Calculated properties

- NaBaP (space group P63/mmc): DFT-r2SCAN optical permittivity ε_opt 7.59
- In3Th5 (space group #193): DFT-r2SCAN formation energy -0.26 eV atom⁻¹
- NbOCl2 (space group #5), gap: HSE06, wavelength: 468, thickness: 500: r²SCAN+rVV10 with independent particles and HSE06's gap, where absorption reaches 1 per μm (remark: by direct transitions alone, 0.20 eV above the indirect gap) optical absorption edge taken at α = 1 μm⁻¹ 2.05 eV
- Hf2Si (space group I4/mcm): DFT-PBEsol 300 K nanowire resistivity for a square cross section 8 nm on a side 20.8 uOhm cm
- LuOF (space group #14): r²SCAN, of the electrons alone, at long wavelengths refractive index n 1.772, birefringence Δn 0.118
- Al2Ga (space group #166): a learned potential, which relaxed it where DFT didn't volume after relaxation with a machine-learning potential only 16.84 Å^3/atom, formation energy ΔEf predicted by a machine-learned interatomic potential (MLIP) for its own relaxed structure 0.010 eV atom⁻¹, energy above hull after MLIP-only relaxation 10 meV/atom
- Mg2RuGe (space group P63/mmc): r²SCAN, from the optical spectrum free-carrier plasma energy 5.05 eV
- Cs2NiSb2 (space group Cmcm): DFT-r2SCAN ε∞ (r2SCAN) 8.71
- NbS2Cl2 (space group C2/m): G₀W₀@r²SCAN (with r²SCAN's spin-orbit coupling added) computed Eg^dir (G0W0+SOC) 2.98 eV, computed G0W0+SOC direct–fundamental gap difference 0.00 eV
- chalcopyrite BeSiAs2, temperature: 300: Boltzmann equation in r²SCAN average lattice thermal conductivity at 300 K (r2SCAN) 124 W/(m·K), smallest principal value of the lattice thermal conductivity tensor at 300 K from the Boltzmann transport equation with r²SCAN 123.52 W/(m·K), ratio of largest to smallest principal lattice thermal conductivity at 300 K from the phonon Boltzmann equation at the r²SCAN level 1.01, mean relative spectral width of the phonon modes at 300 K from Boltzmann transport theory at the r²SCAN level 0.2 %, proportion of κL due to wave-like phonon tunnelling at 300 K (Boltzmann equation, r2SCAN) 0.0 %
- Mg3PbSe (space group R-3m): r²SCAN+rVV10 volume 25.9 Å^3/atom
- CsNaCuI3 (space group Cmcm): r²SCAN+rVV10 computed bandgap 2.90 eV
- Ga2Zn2Ca3 (space group #71): DFT-r2SCAN computed bandgap 0.00 eV
- Na2(ClO4)Cl (space group P4/nmm): r²SCAN, of the electrons alone, at long wavelengths refractive index n 1.489, birefringence Δn 0.009
- Li2NaSb (space group #25): DFT-r2SCAN formation energy -0.65 eV atom⁻¹
- GaPt2Sr (space group #166), wavelength: 800, thickness: 10: DFT-PBEsol CIE b* 10, C* (CIE L*C*h) 10, flat-surface solar absorptance 39 %, visible light transmittance of a film 10 nm thick 44 %, width of the photon-energy interval showing hyperbolic behaviour 0.25 eV, polarization contrast in reflectance at 800 nm 22 points
- VSbO4 (space group P21/m), gap: G0W0: the Bethe-Salpeter equation (on r²SCAN's bands) Eb^BSE (lowest singlet exciton) 0.610 eV, energy separation from S1 to the first bright excitonic state 0.000 meV, energy of the first non-dark singlet exciton relative to the lowest singlet 0.000 meV, total oscillator strength of the lowest bright exciton 0.66 per nm³, lowest bright exciton oscillator strength for optimally polarised light 2.0 per nm³, exciton singlet–triplet splitting 132.0 meV
- Zn3O2S (space group #36): DFT-HSE06 computed bandgap 2.79 eV
- GaNbScC (space group #164): DFT-r2SCAN density ρ 5.82 g/cm^3, formation energy with respect to competing phases 104 meV/atom, cohesive energy 5.84 eV atom⁻¹, DOS at EF 0.35 per eV per atom
- ZnMnSrAs2 (space group #156): DFT-r2SCAN net magnetic moment μ 0.00 Bohr magnetons per atom
- BeO (space group P42/mnm), temperature: 300, bands: hse06, carriers: holes, doping: 19: r²SCAN's bands fitted to HSE06's (with spin-orbit coupling) energy gap Eg of the band structure used, at the HSE06+SOC level 9.13 eV
- DySbOSe2 (space group #31): DFT-HSE06 (remark: 4f levels left out) computed bandgap 0.19 eV
- AlI2Br (space group Cmc21): HSE06 with spin-orbit coupling HSE06 valence-band-edge Rashba constant 0.14 eV Å, overall uniaxial spin fraction at the conduction band minimum in HSE06 78 %, HSE06+SOC band gap indirectness (E_dir − Eg) 0.12 eV, HSE06-calculated overall uniaxial share of spin polarisation at the valence band edge 97 %, valence-band-edge valley splitting calculated with HSE06 0.000 meV
- CuCaSbAs (space group #129): DFT-PBEsol computed bandgap 0.00 eV
- TlMo2N4 (space group I-4): DFT-r2SCAN density ρ 5.13 g/cm^3, cohesive energy 4.82 eV atom⁻¹, DOS at EF 0.40 per eV per atom
- Hf6FeSb2 (space group P-62m): DFT-r2SCAN largest atom-resolved magnetic moment 1.67 μB, magnetic polarization J 0.09 T, absolute DOS spin polarization at EF 26 %, energy of the lowest non-ferromagnetic order relative to the ferromagnetic state 7 meV per magnetic atom
- MgC2N2 (space group #215): DFT-r2SCAN dn_avg/dP 6.05 10⁻³ per GPa, largest longitudinal-mode acousto-optic figure of merit 1.39 10⁻¹⁵ s³/kg, maximum Brillouin figure of merit n⁷p²/(ρv) 66.9 10⁻⁹ m² s/kg
- MgBaSbH (space group #129): r²SCAN with independent particles and r²SCAN's gap, where absorption reaches 1 per μm (remark: by direct transitions alone, 0.46 eV above the indirect gap) optical absorption edge taken at α = 1 μm⁻¹ 1.74 eV
- Bi(CO3)(OH) (space group #33): DFT-r2SCAN net magnetic moment μ 0.00 Bohr magnetons per atom
- Sr2GaN2I (space group R-3m): r²SCAN+rVV10, averaged at 300 K average hole effective mass 5.46 m_0
- RhTc2 (space group #63): DFT-r2SCAN formation energy -0.16 eV atom⁻¹
- ScTiAl6 (space group P4/mmm): DFT-r2SCAN lowest principal value of ρe-ph at 300 K from the r2SCAN functional 9.17 uOhm cm, ratio of the largest to the smallest principal resistivity calculated with r2SCAN 1.32, phonon contribution to the resistivity at 77 K (Ziman formula, r2SCAN meta-GGA) 0.83 uOhm cm, temperature coefficient of the phonon-limited resistivity at 300 K in r2SCAN 0.411 % per K, r2SCAN Drude scattering time τ at 300 K 18.7 fs, ħω_p (r²SCAN) 4.89 eV